Calculated properties

formula  method  remark  static relative permittivity
amorphous titanium zirconium aluminum silicon oxide (Ti₀.₆₂Zr₀.₂₄Al₀.₀₇Si₀.₀₇O₁.₉₆₅)  r²SCAN  a learned potential made the glass  23.9
amorphous SiBON (30 at.% Si, 8.5 at.% B, 39.4 at.% O and 22.2 at.% N)  r²SCAN  a learned potential made the glass  5.14
amorphous SiCaAlON (30.4 at.% Si, 7.2 at.% Ca, 4.6 at.% Al, 23.7 at.% O and 34.1 at.% N)  r²SCAN  a learned potential made the glass  8.94
amorphous HfZrMgON (22.1 at.% Hf, 8.3 at.% Zr, 5.8 at.% Mg, 58 at.% O and 5.7 at.% N)  r²SCAN  a learned potential made the glass  18.8
amorphous IGZO (Zn:Ga:In = 54:23:23)  r²SCAN  a learned potential made the glass  12.8
amorphous silicon boron yttrium oxide (Si₀.₆B₀.₂₃Y₀.₁₇O₁.₈)  r²SCAN  a learned potential made the glass  5.60
amorphous ITO (Sn:In = 58:42)  r²SCAN  a learned potential made the glass  14.3
amorphous tantalum titanium aluminum silicon oxide (Ta₀.₃₂Ti₀.₃₁Al₀.₂₇Si₀.₁O₂.₀₂₅)  r²SCAN  a learned potential made the glass  16.1
amorphous Ge23In17Se60  r²SCAN  a learned potential made the glass  14.4
amorphous Ta71Ti29 oxide  r²SCAN  a learned potential made the glass  22.8
amorphous aluminum silicon titanium oxide (Al₀.₆₂Si₀.₂₁Ti₀.₁₇O₁.₆₉)  r²SCAN  a learned potential made the glass  9.14
amorphous hafnium zirconium lutetium aluminum oxide (Hf₀.₇₁Zr₀.₁₁Lu₀.₁Al₀.₀₈O₁.₉₁)  r²SCAN  a learned potential made the glass  17.5